{"compound": "negatively charged NV center with C at three side sites in 3C-SiC at a strain of (−1.2%, −1.2%, 0%)", "method": "VASP (PBE, k-mesh)", "zero-phonon line [eV]": 0.7860, "Huang-Rhys factor S": 0.546}